formula & symmetry & system & functional & remark & result \\
\hline
hydroxylated Al₂O₃(0001) of the α phase, with 15.3 bridging OH groups per nm² & - & reaction O-H* + B(OEt)3 → O-B(OEt)2* + EtOH (first ligand exchange), in-plane supercell area of 1.37 nm² & rev-vdW-DF2//r²SCAN+rVV10 & not checked against measurements & pre-reaction adsorption energy (negative = energetically favorable) -0.92 eV; reaction energy from separated reactants to separated products -0.19 eV; ΔE (separated reactants → adsorbed products, before desorption) -0.98 eV; desorption energy E_des of the gaseous product 0.79 eV \\
RhAl (rhodium aluminide) & Pm3̄m & Arᵢ migration & r²SCAN+rVV10 + harmonic transition-state theory on rescaled r²SCAN geometries and vibrations & not checked against measurements; the small cell strains the interstitial, raising its energy; the small cell strains the saddle, raising its energy; a lower path may have been missed; most of the impurity would be trapped at vacancies, so a measured diffusivity would be lower & common logarithm of the diffusion constant in m² s⁻¹ at 100 °C -10.4; common logarithm of the diffusion constant in m² s⁻¹ at 400 °C -8.9; common logarithm of the diffusion constant in m² s⁻¹ at 800 °C -8.2; activation energy for diffusion from the Arrhenius slope at 400 °C 0.25 eV; log10 of the diffusion pre-exponential factor D0 (m²/s) at 400 °C -7.1 \\
melt-quenched amorphous InGaZnO₄ (quench rate 3 K/ps) & - & O atom (of a hydroxyl; neighbours Zn at 1.90 Å (which has 4 O), Zn at 1.95 Å (4 O), Zn at 2.03 Å (5 O); H at 1.032 Å; 1.03 Å from the defect) at interstitial H (charge +1; as a hydroxyl; nearest metals Zn at 2.3 Å, Zn at 2.4 Å, Zn at 2.5 Å, Ga at 2.6 Å and In at 2.9 Å) & LAK with a full core hole on r²SCAN geometries & such values missed their lab check; a learned potential made the glass; includes a lasting rearrangement of the glass & oxygen K-edge absorption threshold shift ΔE relative to the same atom in the absence of the defect 1.39 eV; O K-edge absorption centroid shift relative to the same atom without the defect 1.27 eV \\
(001)-oriented polar orthorhombic HfO₂ (space group Pca2_1) between short-circuited oxygen-terminated RuO₂(100) electrodes & - & 8 cation planes thick, rutile RuO2 strained to fit the film, abrupt single-domain model, polarization counted from cubic fluorite, polarized from bottom to top, with one O moved from the film's outermost layer into the electrode at the top interface, one per 79 Å², neutral cell, planes counted from the interface that the polarization points away from & r²SCAN+rVV10 & not checked against measurements; an electrode reconstructed & electronic density of states D(EF) in cation layer 7 0.0020 per eV per cation; electronic density of states D(EF) in cation layer 8 0.043 per eV per cation \\
NO adsorbed on Ge(100)-(2×1), with one Cl on each dimer atom & - & coverage 0.78 per nm², reacted: its N on 2 Ge, inserted into a surface bond, and in the surface 1 Ge-Ge bond opened & rev-vdW-DF2//r²SCAN+rVV10 & not checked against measurements; other products may be lower & reaction energy for chemisorption from the gas, with reaction at the surface (negative = exothermic) -0.48 eV \\
ligand redistribution TaH₂F₃(g) + BH₃(g) → TaH₃F₂(g) + BH₂F(g) & - & - & collision-limit rate theory on ωB97M-V//ωB97X-D3(BJ) & not checked against measurements; no saddle was found, and the real rate may be far lower; the pair may be trapped as a complex & upper limit to log10 of the reaction efficiency k/k_coll at 100 °C (high-pressure limit) -1.9; upper limit to log10 of the reaction efficiency k/k_coll at 200 °C (high-pressure limit) -1.4; upper limit to log10 of the reaction efficiency k/k_coll at 300 °C (high-pressure limit) -1.1; upper limit to log10 of the reaction efficiency k/k_coll at 400 °C (high-pressure limit) -0.9 \\
a-GeS₂ & - & one triplet O2 molecule, most favorable site in one cell, center to nearest glass atom 2.77 Å before insertion, shortest contact after insertion 3.29 Å for O–S & r²SCAN+rVV10 & not checked against measurements; a learned potential made the glass; the search can miss sites where the gas takes an electron or reacts & incorporation energy relative to the isolated gas species (negative if bound) -0.27 eV; ΔZPE of dissolution 0.02 eV \\
an Al vacancy near the interface of pseudomorphic Al0.5Ga0.5N on GaN(0001) & - & 1.6 Å into the Al0.5Ga0.5N from interface 1, the Ga face, (0001), of GaN against Al0.5Ga0.5N, at a site bonded to 4 N & HISS & one site in one model; shallow levels aren't counted; the defect moves or rebonds away from this site; a broken-symmetry spin state & thermodynamically stable charge state for EF at the GaN valence band maximum 4 e; charge state with the lowest formation energy for EF at the CBM of GaN -3 e \\
periclase (magnesium oxide) & - & substitutional F on the O site neighboring a Mg-site vacancy, charge 0, spin 1/2, about C4v symmetry, nucleus: F with 5 Mg at 2.07 to 2.18 Å, part of the defect, 4.31 Å from the atom with the most spin & HSE06 & HSE06, which gave the structure, may spread the hole too far; in a test radical the isotropic part was over 25% off the all-electron value & Fermi contact hyperfine constant for ¹⁹F 0.59 MHz; ¹⁹F dipolar hyperfine coupling T (A∥ = A_iso + 2T) 0.85 MHz \\
gas-phase dissociative ionization e⁻ + Sb(SiMe3)Cl2 → SbCl2⁺ + SiMe3 + 2 e⁻ & - & - & ωB97M-V//ωB97X-D3(BJ) & not checked against measurements & reaction threshold energy from thermochemistry at 0 K 10.94 eV \\
Aurivillius-phase strontium bismuth tantalate & Cmc2₁ & substitutional As on the Ta site & r²SCAN with HSE06 band edges & a further charge may be stable & highest stable charge q 1 e; q_min (lowest stable charge state) -2 e \\
Ni₃Al (trinickel aluminide) & Pm3̄m & aluminum atoms randomly occupying nickel lattice sites, defect site fraction 2.9/100 overall, 4% on Ni sites, spin-polarized with FM initial guess & r²SCAN on PBEsol geometries & any ferromagnetism of this host is weak, and may not be real; this functional tends to overestimate metals' moments & site-averaged absolute magnetic moment 0.16 Bohr magnetons; largest local magnetic moment magnitude 0.36 Bohr magnetons \\
interstitial H near the interface of Al2O3 on Si(001) & - & 0.8 Å into the amorphous Al2O3 from interface 2, the lower (001) face of Si against Al2O3, bonded to 1 O at charge +1, bonded to 1 Si at charge -1, Fermi level at the VBM of Si, against H2 molecules & r2SCAN & one site in one model; its depth differs with its charge; not checked against measurements & defect formation energy in charge state -1 0.18 eV \\
single Bi atom adsorbed on clean WC(0001) with W as the outermost layer & - & - & transition-state theory on r²SCAN+rVV10 & this method missed its lab check on barriers & hopping rate per path in the easiest direction at 25 °C 79000 s⁻¹; hopping rate per path in the easiest direction at 100 °C 2.2e+06 s⁻¹; hopping rate per path in the easiest direction at 250 °C 9.7e+07 s⁻¹; hopping rate per path in the easiest direction at 400 °C 8e+08 s⁻¹ \\
clean Co(0001) & - & ordered monolayer of the thiol C11H22S (R-SH → RS* + ½ H2, R = undec-10-enyl), molecules packed at 3.81 per nm², 1 to a cell & rev-vdW-DF2 & this kind of calculation missed its lab check; such tilts were far too large & angle between the chain axis and the surface normal 48 ° \\
gaseous RuH & - & name: ruthenium monohydride & binary-encounter-Bethe (BEB) theory on Hartree-Fock orbitals with an ωB97M-V threshold & not checked against measurements; its ionization threshold is unsure & electron-impact ionisation rate coefficient for Maxwellian electrons at kT = 2 eV 5.9e-16 m³/s; electron-impact ionisation rate coefficient for Maxwellian electrons at kT = 3 eV 3.4e-15 m³/s \\
Al₃Ir & P6₃/mmc & freestanding nanowire (growth direction [101̄0], diameter 0.92 nm), 32 atoms per unit cell, composition Al₂₄Ir₈, T = 300 K, transport along the wire axis & PBEsol + non-self-consistent spin-orbit coupling on rescaled r²SCAN geometries & not checked against measurements; partly reconstructed from the ideal cut & ballistic conductance 3.05 G₀; ballistic conductance per unit cross-sectional area 0.358 ×10¹⁵ S/m²; specific ballistic conductance (G/A) divided by its bulk value 1.37; conductivity relative to bulk at the same constant relaxation time 0.632 \\
a bilayer of GaSe-type Ga2SSe (S-Ga-Ga-Se from the bottom) on ZrS2 midway between AbC AccA and AbC BaaB stacking & - & sites lettered from the bottom, anions in capitals, strained to a common lattice & rev-vdW-DF2 & not checked against measurements & electrostatic potential difference (vacuum above minus vacuum below) 292.9 mV \\
amorphous La2Si2O7 & - & reaction Si-O + CH3OH → Si-OCH3 + H-O of one molecule with one Si-O bond, at one 1.63 Å bond picked for a low transition state and for a low product, with the attacked Si bonded to 4 O, and the leaving O to 1 Si and 2 La at angles of 100° and 130° to the bond & PBE0-D3(BJ) on r²SCAN+rVV10 geometries & not checked against measurements; a learned potential made the glass; other bonds change too; the search is unsure in glasses with a metal; includes a lasting rearrangement of the glass & encounter complex energy relative to the infinitely separated molecule and glass -0.16 eV \\
OH-terminated anatase TiO₂(001) (4.7 terminal OH nm⁻²) & - & Si atom (bonded to C and 3 Cl, and to O of the surface) of intact adsorbed Si(nPr)Cl3, adsorbed at an areal density of 0.78/nm² & HSE06 ΔSCF on r²SCAN+rVV10 geometries & its lab check passed, but had no case like this; the real surface's full reconstruction is left out & BE(Si 2p3/2) relative to E_vac of the surface prior to adsorption (single-line experimental calibration) 108.03 eV \\
hexagonal gallium nitride & - & substitutional Mg on the Ga site neighboring substitutional Mn on the Ga site, charge +1, spin 1, about Cs symmetry, nucleus: Ga with 4 N at 1.93 to 2.05 Å, 3.19 Å from the atom with the most spin & r²SCAN on HSE06 geometries & - & e²qQ/h for ⁶⁹Ga 27.3 MHz; Voronoi atomic spin population ρ 0.008 electrons \\
clean Rh(111) & - & surface Rh atom (bonded to 9 Rh, and to 2 C of the adsorbate; 0.2 Å above the adsorbate-free surface's top heavy atom; one of 2 alike) beside reacted RuCp2 (split into C5H5Ru (on Rh) and C5H5 (on Rh)), adsorbed at an areal density of 1.01/nm² & r²SCAN+rVV10 & other products may be lower & lower end of the Rh–Rh bond-length range 2.61 angstrom; maximum bond distance r_max(Rh–Rh) 2.79 angstrom; shortest Rh(surface)–C(adsorbate) bond length 2.17 angstrom; distance from Rh to its farthest bonded C neighbour in the adsorbate 2.19 angstrom \\
InAlP2 & P-4m2 & interstitial C & HSE06 & a lower state may be missing; this method missed its lab check & q_min (lowest stable charge state) -1 e \\
Ta₂N (ditantalum nitride) & P3̄m1 & freestanding nanowire (growth direction [0001], diameter 0.79 nm), 18 atoms per unit cell, composition Ta₁₂N₆, T = 300 K, transport along the wire axis & RPBE on rescaled r²SCAN geometries & not checked against measurements & ballistic conductance 1.12 G₀; ballistic conductance per unit cross-sectional area 0.173 ×10¹⁵ S/m²; specific ballistic conductance (G/A) divided by its bulk value 0.194; conductivity relative to bulk at the same constant relaxation time 0.0416; G↑/(G↑ + G↓) in the ballistic limit (↑ = majority spin) 48 % \\
a-InGaZnO (In:Ga:Zn = 3:2:1) & - & Zn atom (bonded to 4 O at 1.88 to 2.01 Å), defect-free quenched configuration #3 & HSE06 on r²SCAN geometries & such values missed their lab check; a learned potential made the glass & C_Q(⁶⁷Zn) -24.4 MHz \\
the aqueous oxidation of the Si-Si bond of SiH2(SiH3)-SiH3 (a cluster model of silicon) by H2O2 & - & 4 further explicit waters, etchant at 1 mol/L, multistep oxidation & r²SCAN-D4/SMD//B3LYP-D4 & this method missed its lab check; the change with temperature is unreliable & log10 of the per-bond transition state theory rate in s⁻¹ at 80 °C in 1 M etchant -1.2 \\
P21/c monoclinic phase of ZrO₂ with Sc dopants on 12.5% of cation sites and W co-dopants on 6.25% & - & fully relaxed, single Zr₂₆Sc₄W₂O₆₄ SQS & r²SCAN+rVV10 & - & effective number of nearest neighbors of Sc 6.6; mean Sc bond length 2.151 angstrom; effective number of nearest neighbors of Zr 6.7; mean Zr bond length 2.137 angstrom; effective number of nearest neighbors of W 6.2; mean W bond length 1.967 angstrom \\
the reaction Ni(Me-amd)2* → Ni(Me-amd)* + Me-amd* on Al/Ni-terminated NiAl(110) precovered with 1.8 CH3CH(CH2)CH3 per nm² & - & 1.64 nm² cell, Me-amd: N,N'-dimethylacetamidinate & optB88-vdW//rev-vdW-DF2 & the same calculation in rev-vdW-DF2 missed its lab check on clean surfaces' barriers; it binds differently on the clean surface & change in transition-state energy from the clean surface, with both energies relative to the gas 0.15 eV \\
bare β-Si3N4(0001) & - & C atom (in C5MoO5; bonded to O and Mo, and to N of the surface; C-O 1.35 Å, C-Mo 2.46 Å, C-surface N 1.33 Å) of reacted Mo(CO)6 (split into C5MoO5 (on N and Si) and CO (on N and Si)), coverage 0.67 per nm² & PBEsol ΔSCF on r²SCAN+rVV10 geometries & its lab check passed, but had no case like this; the surface is metastable, as it has a lower form; other products may be lower; less sure, as electrons probably drifted into a level that the hole pulls down & BE(C 1s) relative to E_vac of the surface prior to adsorption (single-line experimental calibration) 292.46 eV \\
Ta5N6 & P63/mcm & Bi migration by the interstitial mechanism & RPBE on r²SCAN geometries & not checked against measurements; a lower path may be missing; may be a little too low, as the path may rely on the cell's periodic images & migration barrier within the (001) plane 3.08 eV; Em (3D), upper bound 6.52 eV; highest saddle-point energy along the Bi diffusion path relative to bulk Bi 10.91 eV; activation energy for migration as a true interstitial, with no stop on a host atom's site 12.07 eV \\
4H-silicon carbide & P6₃mc & substitutional B on the C site neighboring substitutional Ga on the Si site, 4H polytype, charge -1, spin 1/2, on the hexagonal site of Si and the quasi-cubic site of C, about Cs symmetry, nucleus: Si with 3 C at 1.89 to 1.90 Å and 1 B at 1.91 Å, 1.91 Å from the atom with the most spin, mean of 2 alike & HSE06 & the isotropic part lacks core polarization & smallest-magnitude principal value of the ²⁹Si hyperfine tensor 13.2 MHz; ²⁹Si A-tensor principal component of second-largest magnitude 19.2 MHz; ²⁹Si HF tensor principal value Aii (largest in magnitude) 21.0 MHz \\
bare Re(0001) & - & ordered monolayer of the amine C4H11N (R-NH2 → RNH2*, R = butyl), 4.36 molecules per nm², 2 per cell & rev-vdW-DF2 & not checked against measurements & SAM formation energy per molecule vs the unfunctionalized surface and gas-phase precursor (negative if exothermic) -1.24 eV; ΔE_rxn per unit area (vs uncoated surface + gas, negative if exothermic) -5.4 eV/nm²; bare-substrate work function 5.28 eV \\